crystal	symmetry	case	method	remark	result
ferroelectric LiTaO$_3$	R3c	Mo$_{\mathrm{Li}}$ center	DD-RSH-CAM	less sure for a partly filled d or f shell	E(1+/1-) - E$_{VBM}$ 5.52 eV; E$_{CBM}$ - E(1+/1-) 1.11 eV
individual H atom on the (100) surface of Ni	-	-	RPBE	-	shortest distance to an Ni atom at the transition state of the lowest-barrier hop 1.64 Å; vertical distance above the clean surface's outermost atom at the saddle of the minimum-barrier hop 0.99 Å; Bader charge at the transition state for the most favourable hop -0.25 e; adatom local spin magnetic moment, magnitude, by Hirshfeld analysis at the saddle of the minimum-barrier hop 0.01 μ_B
a-InGaO (In:Ga = 3:1)	-	In atom (bonded to 5 O; 3.76 Å from the defect) at an O vacancy holding one H (charge +1; as H on metal; the missing O was bonded to 3 In and 1 Ga; nearest metals In at 2.0 Å, In at 2.2 Å, In at 2.3 Å, Ga at 2.9 Å and In at 3.7 Å)	r²SCAN	such values missed their lab check, which had only other elements; a learned potential made the glass	¹¹⁵In C_Q 345 MHz; asymmetry parameter of the nuclear quadrupole interaction 0.29
Si(100)-(2×1), with one H on each dimer atom	-	reaction EtOH → OEt* + H* (by O-H scission, opening one of the surface's Si-Si bonds; EtOH = ethanol), 1.18 nm² cell	optB88-vdW//r²SCAN+rVV10	not checked against measurements	adsorbed-product state energy with respect to the isolated reactants -1.07 eV
amorphous indium gallium zinc oxide with an atomic ratio of In:Ga:Zn = 4:2:3	-	In atom (bonded to 5 O; 3.79 Å from the defect) at an O vacancy holding one H (charge +1; as H on metal; the missing O was bonded to 2 In and 2 Ga; nearest metals Ga at 1.8 Å, Ga at 2.1 Å, In at 2.5 Å, In at 2.5 Å and Zn at 3.2 Å)	HSE06 on r²SCAN geometries	such values missed their lab check, which had only other elements; a learned potential made the glass	¹¹⁵In C_Q -161 MHz
amorphous InGaZnO4 of low density (4.75 g/cm³)	-	O atom (bonded to 2 Ga and 1 Zn; 2.91 Å from the defect) at an O vacancy (charge 0; the missing O was bonded to 1 In, 1 Ga and 1 Zn; nearest metals In at 1.7 Å, Ga at 1.7 Å, Zn at 2.4 Å, Ga at 3.0 Å and Zn at 3.7 Å)	HSE06 on r²SCAN geometries	such values missed their lab check; a learned potential made the glass	¹⁷O NMR quadrupolar coupling parameter C_Q 5.09 MHz
beta-Si3N4	P63/m	Ta on Si's site, charge 0, spin 1/2, about Cs symmetry	PBEsol on HSE06 geometries	-	summed spin population Σρ(N) 0.28 electrons; summed spin population Σρ(Si) 0.17 electrons; summed spin population Σρ(Ta) 0.55 electrons
Ir(111), with a quarter layer of O in fcc hollows (2×2)	-	F atom (in C4F5; bonded to C; F-C 1.37 Å; one of 4 alike) of reacted hexafluorobutadiene (split into F (on Ir) and C4F5 (on Ir and O)), coverage 0.98 per nm²	RPBE ΔSCF on r²SCAN+rVV10 geometries	its lab check passed, but had no case like this; other products may be lower	E$_B$(F 1s) (E$_F$ = 0, calibrated to one experimental line) 685.18 eV
hexagonal La$_2$O$_3$	-	N$_{\mathrm{O}}$ center, energetically preferred configuration in each charge state	HSE06	the supercell may bias an open shell's anisotropy; not checked against measurements	slope of the defect formation energy versus biaxial strain in the (001) plane (tensile positive) for charge state 0 -31 meV/%; strain derivative of the defect formation energy under uniaxial tension along [100], charge state 0 -5 meV/%
amorphous HfO2 with 6.7 F per nm²	-	reaction HfH* + 3 F* → Hf vacancy + HfHF3(g) at a top Hf atom (originally bonded to 5 F and 1 O), 1.19 nm² cell	RPBE//r²SCAN+rVV10	not checked against measurements; one patch of a glass that a learned potential made; the surface is metastable, as it has a lower form	energy change on desorption of the etch product 1.73 eV
amorphous In-Ga-Zn oxide (In:Ga:Zn = 1:2:1)	-	Ga atom (neighbours O at 1.88, 1.93, 1.96 and 2.02 Å; H at 1.60 Å; nearest metal Ga at 2.80 Å; 1.6 Å from the defect) at an O vacancy holding one H (charge -1; as H on metal; the missing O was bonded to 1 In and 2 Ga; nearest metals In at 1.6 Å, Ga at 1.7 Å, Ga at 2.0 Å, Zn at 3.4 Å and In at 3.8 Å)	LAK on r²SCAN geometries	such values missed their lab check; a learned potential made the glass; metals trap two of the electrons, and in HSE06 such forms are almost never as stable as charge +1; the sign means little, as η is near 1	C_Q(⁷¹Ga) -25.6 MHz; asymmetry parameter of the nuclear quadrupole interaction 0.96
clean Cu(111) surface	-	inhibitor layer of (diethylamino)trimethylsilane (bound by SiMe3(NEt2) → SiC7H18N* + ½ H2), 1.48 nm² periodic slab model	RPBE//r²SCAN+rVV10	r2SCAN+rVV10 missed its lab check on layers' densities and losses; the full layer is unfavourable at 200 °C and 100 Pa; this layer may not form	saturation coverage, until sites run out or further molecules gain over 0.5 eV less than the first 0.7 molecules per nm²
hydroxylated monoclinic ZrO2(-111), with 4.5 bridging OH per nm², carrying the product of O-H* + RuO4 → O-RuO3(OH)*	-	reaction RuO3(OH)* + H2 → RuHO3* + H2O, 1.33 nm² periodic slab model	rev-vdW-DF2//r²SCAN+rVV10	not checked against measurements	E$_a$ from the adsorbed state 1.05 eV; ΔE$_{TS}$ (vs. separated reactants) 0.98 eV; adsorbed-product state energy with respect to the isolated reactants 0.15 eV; reaction energy from the separated reactants to the separated products 0.93 eV; reaction energy from the separated reactants to the separated products, with the surface annealed 0.36 eV; desorption energy E$_{des}$ of the gas-phase product 0.79 eV
the gas-phase reaction [CaEt2]2 → 2 CaEt2	-	-	a collision-limit estimate on CCSD(T)//PBE0-D3(BJ)	not checked against measurements	log10 of the upper-bound first-order rate constant (s⁻¹) in the high-pressure limit at 200 °C -8.5; log10 of the upper-bound first-order rate constant (s⁻¹) in the high-pressure limit at 300 °C -3.5; log10 of the upper-bound first-order rate constant (s⁻¹) in the high-pressure limit at 400 °C -0.1
Al$_2$O$_3$ (amorphous) on (11$\bar{2}$0) ZnO	-	O atom (bonded to 2 Al at 1.77 to 1.85 Å and 1 Zn at 2.09 Å; 0.8 Å into the amorphous Al2O3 from the interface) in a stack	HSE06	one small model of the interface	ground-state O partial charge from intrinsic atomic orbitals -1.00 e
HfCl$_3$/HfSi(210) adsorption system (Si-terminated surface, crystal axes chosen so that b < c < a)	-	-	rev-vdW-DF2	-	nearest surface Si distance from adsorbate Hf 2.67 Å; shortest Hf-Hf bond length at the adsorbate/surface interface 3.47 Å; nearest surface Hf distance from adsorbate Cl 2.61 Å; longest Hf-Cl bond length in the adsorbate 2.46 Å
Ge-Ge bond cleavage by HF in the germanium cluster model GeF$_3$-GeH$_3$ in water	-	3 extra explicit H2O, [etchant] = 1 M, associative alternative to the lowest pathway found	PBE0-D3(BJ)/SMD//B3LYP-D4	this method missed its lab check; ωB97M-V's barriers for Ge and SiGe are far above those from measured etch rates	Gibbs free energy barrier at 25 °C (largest rise from the reactants or any preceding minimum) 188.9 kJ/mol
amorphous silicon oxyfluoride (SiOF) whose F atomic fraction is 7% (represented by Si$_{36}$F$_8$O$_{68}$)	-	reaction Si-O + H2 → Si-H + H-O of one molecule with one Si-O bond, for a single 1.62 Å bond selected for its low transition-state energy, attacked Si coordinated by 1 F and 3 O, leaving O by 2 Si, Si–O–Si angle 122°	r²SCAN on r²SCAN+rVV10 geometries	the same calculation in r2SCAN+rVV10 missed its lab check on reaction energies; the glass is a bond-switching model	reaction energy relative to the gas-phase molecule and the pristine glass (negative = exothermic) 1.24 eV
amorphous indium gallium zinc oxide with an atomic ratio of In:Ga:Zn = 2:3:1	-	Ga atom (with a share of the trapped electrons; neighbours O at 1.85, 1.91 and 1.95 Å; nearest metal In at 2.75 Å; 1.55 Å from the defect) at an O vacancy (charge 0; the missing O was bonded to 2 In, 1 Ga and 1 Zn; nearest metals Ga at 1.6 Å, In at 1.7 Å, Zn at 2.1 Å, In at 2.5 Å and In at 3.5 Å)	LAK ΔSCF on r²SCAN geometries	not checked against measurements; a learned potential made the glass	gallium 2p core-level binding energy minus its mean value in the film without defects -0.77 eV
α-quartz SiO$_2$(0001) with 9.7 geminal OH groups per nm²	-	etch step (*O)2Si(OH)2 + HF(g) + NH3(g) → (*O)2SiF(OH) + H2O(g) + NH3(g) (HF replacing OH, with NH3 as the proton's relay), in-plane supercell area: 1.44 nm2	r²SCAN+rVV10	-	length of the newly formed Si-F bond in the product 1.59 Å
one Ti atom on free-standing monolayer 1H-MoS2 with two S vacancies, one in each face and as close as they can be	-	where it lands, in a periodic sheet of 79 atoms	HSE06+rVV10 on r²SCAN+rVV10 geometries	-	E$_{HOMO}$ vs. vacuum level on the side with the atom -5.99 eV; E$_{LUMO}$ − E$_{vac}$ (atom side) -4.20 eV
ordered Hf$_{0.5}$Zr$_{0.5}$O$_2$	Pc	V$_{\mathrm{O}}$ center, O position, neighbour shell 2 Hf + 2 Zr averaging 2.19 Å, spin moment 1 μB at q = +1, 0 μB at q = 0, metastable at q = +1	DD-r²SCAN	-	ΔQ (+1/0) 2.79 amu^½ Å; ΔR$_{max}$ between charge states +1 and 0 0.11 Å
Ta on Zr's site beside an adatom of H in free-standing monolayer 1T-ZrS2	-	-	r²SCAN+rVV10+SOC	such values missed their lab check	E(2+/1+) - E$_{VBM}$ 0.84 eV; E$_{CBM}$ - E(2+/1+) 0.65 eV; (+2/+1) charge transition level relative to the vacuum level -5.92 eV; E(1+/0) - E$_{VBM}$ 1.13 eV; E$_{CBM}$ - E(1+/0) 0.37 eV; (+1/0) charge transition level relative to the vacuum level -5.63 eV
gaseous SiH2FI	-	name: fluoroiodosilane	CCSD(T)//ωB97X-D3(BJ)	-	ionisation energy (vertical) 10.10 eV; adiabatic ionization potential 9.74 eV